Simulation summary

## wurtzite GaN (P63mc), vacancy of Ga next to interstitial F, net spin 1 μB at charge +1 and 2 μB at charge 0
DD-r2SCAN results
remark: the spin is unsure; may be a broken-symmetry spin state; the same atoms are lower as another defect; such barriers missed their lab check, and real ones can be far lower
classical hole capture barrier at charge 0 from the configuration coordinate diagram: 0.21 eV
Marcus-theory energy barrier to hole capture, initial charge 0: 0.24 eV

## ordered Hf0.5Zr0.5O2 (Pc), sulfur atom occupying an oxygen lattice site, O site, 2 Hf + 1 Zr neighbours at a mean 2.11 Å, net moment 1 μB at charge +3 and 0 μB at charge +2, metastable form at charge +3
DFT-r2SCAN results
remark: one charge is never the lowest (negative U); one charge would lose its carrier to a band; from an extrapolated curve; such barriers missed their lab check, and real ones can be far lower
ΔEb for electron capture, q = +3 (classical, from potential energy curves along the configuration coordinate): 2.10 eV

## β-Si3N4 (P63/m), Hf on Si's site next to a vacancy of N, on the N site with 3 Si neighbours at a mean 1.73 Å, net spin 1 μB at charge 0 and 0 μB at charge -1
DD-r2SCAN results
remark: such barriers missed their lab check, and real ones can be far lower
ΔEb for electron capture, q = 0 (classical, from potential energy curves along the configuration coordinate): 2.41 eV
Marcus activation energy for electron capture by the defect in charge state 0: 2.17 eV
Marcus-theory energy barrier to hole capture, initial charge -1: 2.34 eV

## monoclinic hafnium(IV) oxide (P2_1/c), complex of an oxygen vacancy and an aluminum atom occupying a hafnium lattice site, O site with 3 Hf ligands, mean bond length 2.08 Å, net spin moment 0 μB when the charge is +1 and 1 μB when it is 0
DFT-r2SCAN results
remark: the host also self-traps holes; such barriers missed their lab check, and real ones can be far lower
classical hole capture barrier at charge 0 from the configuration coordinate diagram: 1.39 eV
Marcus-theory energy barrier to hole capture, initial charge 0: 1.27 eV

## 4H-carborundum, complex of a scandium atom occupying a silicon lattice site and an arsenic atom occupying a silicon lattice site, first defect on the hexagonal (h) and second on the cubic (k) Si site, net magnetic moment 1 μB when the charge is +1 and 0 μB when it is 0
DD-r2SCAN results
remark: such barriers missed their lab check, and real ones can be far lower
classical hole capture barrier at charge 0 from the configuration coordinate diagram: 0.00 eV
Marcus-theory energy barrier to hole capture, initial charge 0: 0.00 eV

## monoclinic gallium sesquioxide, complex of a gallium vacancy and a sulfur atom occupying an oxygen lattice site, CN(Ga site) = 4 O at 1.84 Å on average, CN(O site) = 3 Ga at 1.91 Å on average, total moment 1 μ_B in the -2 charge state and 0 μ_B in the -3 charge state
DFT-HSE06 results
remark: one charge is never the lowest (negative U); such barriers missed their lab check, and real ones can be far lower
ΔEb for electron capture, q = -2 (classical, from potential energy curves along the configuration coordinate): 0.02 eV
Marcus activation energy for electron capture by the defect in charge state -2: 0.02 eV